Calculated properties

Formula	Space group	System	Theory	Result
Pb₄S₃Se	R3̄m, no. 166	-3% biaxial strain in the (0001) plane	PBEsol	strain energy 12.38 meV per atom; mean biaxial stress (tension positive) -2.540 GPa
xenotime-type scandium(III) phosphate	-	-0.75% uniaxial strain along [110]	PBEsol	strain energy 0.218 meV per atom; uniaxial normal stress (compression negative) -0.846 GPa